Crystal & System & Theory & Remark & Attacked-S Bader charge [e] & Bader charge of the leaving sulfur [e] \\
\hline
a-GeS2 & reaction S-S + CH3OH → S-OCH3 + H-S of one molecule with one S-S bond, at one 2.06 Å bond picked for a low transition state, with the attacked S bonded to 1 S and 1 Ge, and the leaving S to 1 S and 1 Ge at an angle of 93° to the bond, before the molecule comes & r2SCAN+rVV10 & a learned potential made the glass & -0.32 & -0.32 \\